Computed values

Compound	Space group	System	Theory	Remark	Result
SrYScTe4	#10	ε_biax = +2.4% in the (001) plane	HSE	-	lattice constant a 7.630 Å; lattice constant b 4.461 Å; lattice constant c 7.968 Å; density 4.697 g/cm³; mean distance to the nearest neighbour 3.046 Å; shortest distance from Y to its first shell of neighbours 3.047 Å
Mn2Sb (dimanganese antimonide)	#129	-	GGA-PBEsol	not the ground state	lowest optical phonon at the zone centre (negative if imaginary) 84.24 cm⁻¹
BaAgI2Br	#5	-	PET-OMat-S (machine-learned potential)	-	shear modulus (Hill average) 4.57 GPa; Young's modulus (Hill average) 12.48 GPa; highest zone-centre vibration of the computed cell 128.5 cm⁻¹; energy of mixing from BaAgI3 and BaAgBr3 in the C2/m structure 9.604 meV/atom; Poisson's ratio (Hill average) 0.365; longitudinal speed of sound in a polycrystal 2.128 km/s
ZrMoSi2	#26	-	HSE	-	calculated band gap 0.00 eV
Hf2ZrNb6Mo3	#65	-	r²SCAN	-	bulk modulus 160 GPa
Cd2HgZnSe4	#115	-	r²SCAN	-	lattice constant a 4.245 Å; lattice constant c 12.16 Å; density 6.115 g/cm³; mean distance to the nearest neighbour 2.589 Å
Zn2Cl3Br	#25	-	TPSSh	-	calculated smallest direct gap 4.298 eV
VInSbF6	#143	-	HSE	-	largest spin moment on one atom 2.694 μB
Ta4Mo	#166	-	GGA-PBEsol	without LO-TO splitting	top optical phonon 207 cm-1
KNa2AuO2	Pnnm	-	r2SCAN50+SOC	-	calculated band gap 6.33 eV
TaNiCu	#187	-	r²SCAN	-	energy of formation -0.09 eV/atom
Al4P3As	#160	at a pressure of 8 GPa	GGA-PBEsol	-	lowest optical phonon at the zone centre (negative if imaginary) 57.82 cm⁻¹; mean lattice thermal conductivity at 300 K 32.75 W/(m K); lattice thermal conductivity across the c axis at 300 K 38.22 W/(m K); mean lattice thermal conductivity at 300 K with a single isotope of each element 32.75 W/(m K)
GeSi5N8	#216	-	GGA-PBEsol	-	volume 8.5 Å³/atom
Ti3Pb	#194	-	PBEsol+DMFT	-	largest lasting moment of a d shell in the paramagnet 0.319 μB; largest instantaneous moment of a d shell 1.706 μB; mass enhancement of the quasiparticles 1.342
RbTe	Pbam	-	PET-OMAD-S (machine-learned potential)	-	volume 37.7 Å³/atom
Cu2InAlSe3S	P1	-	HSE	-	calculated band gap 1.63 eV